Simulation summary

Crystal, Symmetry, System, Theory, Remark, Result
Al₂As₃Ga₄P₃, #6, "Al_As⁰ center (site 1 of 3), 24-atom simulation cell", r2SCAN+D3(BJ), doubtful, net spin moment of the cell 0.228 μB; largest spin moment on one atom 0.040 μB
As₂Cd₂GeP₂Si, #1, -, hybrid DFT (HSE06), -, calculated band gap 1.58 eV
Y2NiGe6, Amm2, "(010) surface, 7.9 Å film", DFT (LDA), -, work function 4.21 eV
ordered TlBr₀.₈I₀.₂(100), #12, 13.5 Å slab, AM05, -, ionization energy 5.26 eV
L1₂-ordered AgPt₃, -, -, MS2, -, density of states within about 0.4 eV of the Fermi level 0.848 states/eV per atom
ordered K₀.₄Li₀.₆Br(010), #12, 4.2 Å slab, hybrid DFT (HSE06), -, ionization energy 7.44 eV
AgCu₄(110), #139, 7.5 Å slab, PET-OMAD-S (machine-learned potential), -, surface energy 1.56 J/m2
InNa₅O₄, #59, -, sX-LDA, -, calculated band gap 2.94 eV
Hf₅Ru₄Zn, #123, -, MACE-MPA-0 (machine-learned potential), -, energy of formation -0.68 eV/atom
full-Heusler Co₂FeGe, -, "Mo_Ge center, 1 of 8 replaced", DFT (PBEsol), -, density of states within about 0.4 eV of the Fermi level 0.936 states/eV per atom; spin polarisation near the Fermi level -57.81 %; net spin moment of the cell 39.8 μB; largest spin moment on one atom 2.739 μB
Ca₂CsH₆Rb, #225, -, hybrid DFT (HSE06), -, transverse speed of sound in a polycrystal 2.757 km/s; elastic Debye temperature 338.3 K
LiNbO3-type ZnGeO3, R3c, "Re substituting for Ge, 1 in 8", DFT (PBEsol), -, net spin moment of the cell 2.926 μB
Ga₄S₂SeTe, #8, -, r2SCAN+D3(BJ), -, volume 24.4 Å³/atom
HfSr₂Te₄, #55, -, HSE12s, -, calculated band gap 1.01 eV
Ag₂AlAu₅(100), #55, 14.0 Å slab, DFT (r2SCAN), -, work function 4.59 eV
CdSe₂Te₃Zn₄, #8, "V_Zn⁰ center (site 3 of 4), 30-atom supercell, referenced to the pure elements", DFT (r2SCAN), doubtful, defect formation energy 2.80 eV
HfO₂ (hafnium(IV) oxide), #29, "Sn_Hf center, 1 of 8 replaced", DFT (r2SCAN), -, substitution energy 6.23 eV
C₄CrHfTi₂, #2, "B_C center (next to 2 Cr, 1 Hf and 3 Ti), 1 of 16 replaced", DFT (PBEsol), -, lattice constant a 3.064 Å; lattice constant b 5.276 Å; lattice constant c 5.304 Å; mean distance from the doped site to its 6 nearest neighbours 2.201 Å; change in volume per atom 0.446 %
Pd7SnPb7, Pm, -, PET-MAD-S 1.6 (machine-learned potential), -, energy of formation -0.30 eV/atom
Al₅Ba₄GaSr, #187, "V_Ba⁰ center (14-fold site), 33-atom supercell, referenced to the pure elements", DFT (LDA), doubtful: it includes the strain energy of another functional's geometry, defect formation energy 1.80 eV
Sr3Pt4Zn4, I-42m, "neutral C interstitial, 33-atom cell, from the pure elements", PET-OMat-S (machine-learned potential), -, defect formation energy 1.93 eV
LiLa4Ti3O12, P-1, "neutral La-on-Ti antisite (site 2 of 3), 40-atom cell", DFT (PBEsol), -, density of states within about 0.4 eV of the Fermi level 0.175 states/eV per atom; largest spin moment on one atom 0.000 μB
Al₄CoIr₅, #123, -, DFT (PBEsol), -, density of states within about 0.2 eV of the Fermi level 0.494 states/eV per atom; spin polarisation near the Fermi level -61.35 %; shear modulus (Hill average) 119.8 GPa; Young's modulus (Hill average) 310.4 GPa; elastic constant C11 375.9 GPa; elastic constant C12 182.6 GPa
AlCu₂(101̄0), #164, 7.1 Å slab, DFT (PBEsol), "doubtful: the cells may differ in a second way, such as a distortion that only some of them made, so their differences needn't come from the stated change", density of states within about 0.2 eV of the Fermi level 0.291 states/eV per atom